[r2SCAN+rVV10 with HSE06 band edges] HgI2 on HfNCl: conduction band offset of HgI₂ with respect to HfNCl = 0.188 eV
[r2SCAN+rVV10] bct In (101)/cubic ZnTe (110) stack: d_min (film–substrate) = 2.68 Å, interface dipole Δ = -0.515 eV
[r2SCAN+rVV10 with HSE06 band edges] tetragonal InGaSb₂ (100) [zincblende (110)]/orthorhombic Ag₃PS₄ (100) heterostructure: valence band offset of InGaSb₂ with respect to Ag₃PS₄ = 1.22 eV, conduction band offset of InGaSb₂ with respect to Ag₃PS₄ = -0.968 eV
[HSE06+SOC] ZnS₀.₆₈₇₅Se₀.₀₆₂₅Te₀.₂₅/Zn₀.₅Mg₀.₅S₀.₅Se₀.₅, strained to Zn₀.₈₇₅Cd₀.₁₂₅S (001): conduction band offset of Zn₀.₅Mg₀.₅S₀.₅Se₀.₅ with respect to ZnS₀.₆₈₇₅Se₀.₀₆₂₅Te₀.₂₅ = 0.0365 eV, valence band offset of ZnS₀.₆₈₇₅Se₀.₀₆₂₅Te₀.₂₅ with respect to Zn₀.₅Mg₀.₅S₀.₅Se₀.₅ = 0.948 eV, computed band gap E_g of ZnS₀.₆₈₇₅Se₀.₀₆₂₅Te₀.₂₅ = 2.19 eV, computed band gap E_g of Zn₀.₅Mg₀.₅S₀.₅Se₀.₅ = 3.17 eV